First-principles data

## LaCuPdSb₂ (P4/nmm)
optB88-vdW results
DOS within ~0.4 eV of EF: 0.398 states/eV per atom

## CaCuPtGe₂ (I4̄m2)
PET-OMAD-S (machine-learned potential) results
shear modulus (VRH average): 28.09 GPa
Hill Young's modulus EH: 76.67 GPa
c11: 142.3 GPa
c12: 42.05 GPa
c13: 86.13 GPa
c33: 160.6 GPa

## FeF₃ (I4₁/amd), point defect Zn_Fe, 1 out of 8
r²SCAN+rVV10 results
substitutional energy: 2.25 eV

## rock-salt ScS, point defect Li_Sc, 25% Li doping
hybrid DFT (HSE06) results
DOS within ~0.4 eV of EF: 0.203 states/eV per atom

## Sn₃Si₅C₆Ge₂ (P1), point defect Al_Si (site 5 of 5), 1 out of 10
DFT-PBEsol results
DOS within ~0.4 eV of EF: 0.065 states/eV per atom

## Th₂Pd₂In (P4/mbm), point defect Ga_In, 1 out of 6
DFT (r2SCAN) results
a-axis length: 7.863 Å
c: 3.861 Å
average of the 14 shortest interatomic distances from the doping site: 3.401 Å
change in average atomic volume: -0.723 %

## CsGeTaS₅ (P1̄)
HSE12 results
calculated VBM–CBM gap: 2.18 eV
experimental value: CsGeTaS5 (triclinic): band gap = 1.99 eV

## TiTaRu₆ (P4/mmm)
AM05 results
DOS within ~0.4 eV of EF: 1.166 states/eV per atom